First-principles data

Compound; Space group; Theory; Shear modulus [GPa]; Young's modulus [GPa]; experimental value
tetragonal AlPd2Li; I4/mmm, No. 139; r2SCAN+rVV10; 50; 133; -
monoclinic As2Se3; P2_1/c, No. 14; r2SCAN+D4; 12; 30; "As2Se3 (amorphous): shear modulus = 7 GPa (solid-like (unrelaxed) modulus of the glass); As2Se3 (amorphous, glass): Young's modulus = 18.3 GPa"
orthorhombic Zn2MgO3; Cmc2_1, No. 36; r2SCAN meta-GGA; 45; 121; -
tetragonal Ir4YNaSi4; P4/mmm, No. 123; r2SCAN meta-GGA; 92; 231; -
triclinic LiSc7AlN4H7F20; P1, No. 1; r2SCAN meta-GGA; 33; 77; -
monoclinic VTi2C3; C2/m, No. 12; r2SCAN meta-GGA; 209; 502; -
monoclinic Ta2HfCa2Cs2O10; P2_1/c, No. 14; r2SCAN meta-GGA; 44; 108; -
trigonal CdHgS2; P3m1, No. 156; r2SCAN+rVV10; 14; 40; -
orthorhombic Sc4C3; Cmmm, No. 65; r2SCAN+rVV10; 75; 185; -
monoclinic Bi9Lu6PbTe24; Cm, No. 8; r2SCAN+rVV10; 17; 44; -
Nowotny–Juza ZnLiN; -; r2SCAN meta-GGA; 95; 229; -
monoclinic In2Ag2Te3S; C2, No. 5; r2SCAN+rVV10; 14; 37; -
monoclinic Ni16Ge14BAs; Pm, No. 6; r2SCAN meta-GGA; 67; 175; -
monoclinic Tl2Ba5Mn5S12O48; P2, No. 3; r2SCAN+U; 24; 58; -
rhombohedral BAs; R-3m, No. 166; r2SCAN+rVV10; 126; 290; "BAs (cubic, F-43m): Young's modulus = 388 GPa (single crystal); BAs (zincblende, F-43m): shear modulus = 128 GPa (single crystal, averaged)"
hexagonal Hf5As4; P6_3/mcm, No. 193; r2SCAN meta-GGA; 62; 162; -
CaMg7O8; Fm-3m; DFT (PBEsol); 113; 271; -
MgAs2O5; P21/c; r2SCAN meta-GGA; 26; 62; -
Sc3ZrGaSi2Te; Cmcm; r2SCAN meta-GGA; 48; 115; -
Na3LiMo6Se8; R-3; r2SCAN meta-GGA; 28; 70; -
orthorhombic PdCs4Te2Br2; Cmmm, No. 65; r2SCAN+rVV10; 8; 22; -
Sm2IrB3; P6/mmm; r2SCAN meta-GGA; 56; 148; -
Sc4NiAu3Pb4; P63mc; r2SCAN meta-GGA; 33; 87; -
triclinic Nb7RuHfCuO21; P1, No. 1; r2SCAN meta-GGA; 89; 235; -
rhombohedral ZnMgSr3As2Se2; R3m, No. 160; r2SCAN+rVV10; 36; 87; -
orthorhombic NiTa; Cmcm, No. 63; r2SCAN meta-GGA; 67; 184; -
tetragonal NiAcGe; I4_1md, No. 109; r2SCAN meta-GGA; 34; 90; -
tetragonal W6Nb4Ta14GeS3; P4mm, No. 99; DFT (PBEsol); 80; 208; -
orthorhombic BiSbS3; Pnma, No. 62; r2SCAN+rVV10; 19; 48; -
monoclinic Hf2TeO6; P2_1, No. 4; r2SCAN meta-GGA; 52; 126; -
La3CS2; I4/mmm; r2SCAN+rVV10; 48; 121; -
triclinic MoLaO5; P-1, No. 2; r2SCAN+U; 26; 69; -